Calculated properties

## Hf2Zr3N6 (C2/m), compare: mixture
GGA-PBE results
band-gap energy calculated with the Perdew–Burke–Ernzerhof functional: 0.00 eV

## monoclinic dicesium chromate (Cs$_2$CrO$_4$) (C2/m, No. 12), compare: structure
GGA-PBE results
band-gap energy calculated with the Perdew–Burke–Ernzerhof functional: 3.05 eV

## triclinic AuTeBr$_8$ (P$\bar{1}$, No. 2), compare: elements
GGA-PBE results
band-gap energy calculated with the Perdew–Burke–Ernzerhof functional: 0.91 eV

## rock-salt columbium carbide, compare: mixture
GGA-PBE results
band-gap energy calculated with the Perdew–Burke–Ernzerhof functional: 0.00 eV
lab value: band gap 0 eV (NaCl type, a metal, no gap)

## orthorhombic SrUTi$_2$O$_6$ (Pmn2$_1$, No. 31), compare: mixture
GGA-PBE results
band-gap energy calculated with the Perdew–Burke–Ernzerhof functional: 0.00 eV

## tetragonal KPbIF$_2$ (I4mm, No. 107), compare: structure
GGA-PBE results
band-gap energy calculated with the Perdew–Burke–Ernzerhof functional: 2.54 eV

## tetragonal Tl$_2$PtI$_6$ (P4/mnc, No. 128), compare: mixture
GGA-PBE results
band-gap energy calculated with the Perdew–Burke–Ernzerhof functional: 0.77 eV

## orthorhombic calcium metatantalate (CaTa$_2$O$_6$) (Pmc2$_1$, No. 26), compare: structure
GGA-PBE results
band-gap energy calculated with the Perdew–Burke–Ernzerhof functional: 3.02 eV
lab value: CaTa2O6 (phase not stated): band gap 4.0 eV

## CdI2-type manganese(IV) oxide, compare: structure
GGA-PBE results
band-gap energy calculated with the Perdew–Burke–Ernzerhof functional: 1.03 eV
lab value: MnO2 (pyrolusite, P42/mnm): band gap 0.25 eV

## Nb5Al3B (P63/mcm), compare: mixture
GGA-PBE results
band-gap energy calculated with the Perdew–Burke–Ernzerhof functional: 0.00 eV

## Na2S (Pnma), compare: structure
GGA-PBE results
band-gap energy calculated with the Perdew–Burke–Ernzerhof functional: 2.14 eV

## cubic IrSbTe (P2$_1$3, No. 198), compare: elements
GGA-PBE results
band-gap energy calculated with the Perdew–Burke–Ernzerhof functional: 0.70 eV